Simulation summary

Ca3PClI2 [P4/mmm] by PBEsol+D3(BJ) → formation energy -1.91 eV per atom
ScNiNO [Pmmm], neutral Sc vacancy, 32-atom cell by r²SCAN+rVV10 (remark: doubtful) → net spin moment of the cell 0.003 μB, largest spin moment on one atom 1.517 μB
FrKScAgCl₆ [F-43m] by r2SCAN meta-GGA → formation energy -2.03 eV per atom
BaSi2 [P4332], Be substituting for Si, 12.5% Be by MS0 → net spin moment of the cell 0.001 μB, largest spin moment on one atom 0.000 μB
CsNa₂H₃ [Immm], Pb at the Na position (Pb(Na)), 1/18 substitution by r2SCAN meta-GGA → substitution energy 2.29 eV
ZrNbCGe [P-3m1] by r²SCAN+rVV10 → calculated band gap 0.00 eV
Ba₂CaSnSe₄ [P2/m], Ag at the Sn position (Ag(Sn)), 1/4 substitution by HSE06 hybrid DFT (remark: doubtful: a hybrid seldom loses a moment, so this one has probably kept a false state from its start) → calculated widest gap near the Fermi level 2.110 eV, calculated gap between filled and empty levels 0.000 eV, net spin moment of the cell 0.000 μB, largest spin moment on one atom 0.000 μB
Fe₂Pt₃Ni₃ [F222], neutral Ni antisite on the Pt site (Ni(Pt)) (next to 4 Fe, 4 Ni and 4 Pt), calculated in a cell of 32 atoms by vdW-DF2 → density of states within about 0.4 eV of the Fermi level 1.052 states/eV per atom, spin polarisation near the Fermi level -54.02 %, net spin moment of the cell 36.31 μB, largest spin moment on one atom 2.937 μB
TiPdGe [P-62m], Hf at the Ti position (Hf(Ti)), doped with 16.7% hafnium by vdW-DF3-opt1 → density of states within about 0.4 eV of the Fermi level 0.591 states/eV per atom
BaMn₂Sn₂ [I4/mmm], neutral missing Ba atom (v(Ba)), 25 atoms per supercell, pure elements as reference by DFT-LDA (remark: doubtful: it includes the strain energy of another functional's geometry) → formation energy 4.02 eV
ordered Cd₀.₅Zn₀.₅S(100) surface [Pmn2₁], 3.9 Å thick layer by HSE06 hybrid DFT → surface energy 0.30 J/m²
Ca₂AgZn₂P₃ [P6₃/mmc], neutral P antisite on the Zn site (P(Zn)), 48 atoms per supercell, pure elements as reference by r²SCAN+rVV10 (remark: doubtful: it includes the strain energy of another functional's geometry) → formation energy 2.64 eV
Y₃PdIn₂Al₃ [P31m], neutral H at an interstitial site (Hᵢ), calculated in a cell of 27 atoms by AM05 → density of states within about 0.4 eV of the Fermi level 0.355 states/eV per atom
In3GaAl2P6 [Cm] by PET-OMAD-S (machine-learned potential) → volume 22.7 Å³ per atom
AuCoF₆ [P-1] by PBEsol+SOC → largest spin moment on one atom 2.952 μB, largest orbital moment on one atom, in size 0.095 μB
GdYSc2O6 [Pmn21] by HSE06 hybrid DFT → volume 12.3 Å³ per atom
ordered Mg₀.₂₅Cd₀.₇₅Se [P3m1], neutral missing Mg atom (v(Mg)), calculated in a cell of 32 atoms by r2SCAN meta-GGA → net spin moment of the cell 2 μB, largest spin moment on one atom 0.425 μB
NaAgZnCdIn2S6 [Pm] by vdW-DF-C09 → hole mass (harmonic mean over directions) 0.468 m_e
Co2PtNi [P4/mmm], neutral Co vacancy, 32-atom cell, from the pure elements by MACE-MPA-0 (machine-learned potential) → formation energy 1.30 eV
BaPtN [P4₂/mmc], Au at the Pt position (Au(Pt)), 1/8 substitution by WC → density of states within about 0.4 eV of the Fermi level 0.343 states/eV per atom
RhAsS [Pca2₁] by DFT-LDA (remark: doubtful: it includes the strain energy of another functional's geometry) → formation energy -0.78 eV per atom
La₅Pb₃C [P6₃/mcm], N at the C position (N(C)), 1/4 substitution by r2SCAN meta-GGA → density of states within about 0.4 eV of the Fermi level 0.725 states/eV per atom
ordered CsCl₀.₇₅Br₀.₂₅ [Pm-3m], Se at the Br position (Se(Br)), 1/4 substitution by GGA-PBEsol → substitution energy 3.16 eV
hexagonal perovskite Ba₅Nb₄O₁₅, Cd at the Nb position (Cd(Nb)) (3-fold site), 1/4 substitution by GGA-PBEsol → net spin moment of the cell 3 μB, largest spin moment on one atom 0.890 μB